Within r2SCAN+D3(BJ)-ATM, a neutral Ga vacancy in WGa4 [Im-3m] (40-atom cell) is found to have a largest spin moment on one atom of 0.103 μB. TaSn3SSe7 [Pm] was studied in optB88-vdW, where its volume equals 26.6 Å³/atom. β-BaZrF6(110) (15.8 Å film) was studied in HSE06, where its ionization potential equals 9.85 eV. Within HSE06, FePd3 [I4/mmm] is found to have a density of states within about 0.2 eV of the Fermi level of 0.333 states/eV per atom, a spin polarisation near the Fermi level of -27.47 % and a largest spin moment on one atom of 3.771 μB. Experiment gives FePd3 (AuCu3 type, Pm-3m) an ordered moment of 2.73 μB (for Fe, literature value, atomic order possibly incomplete).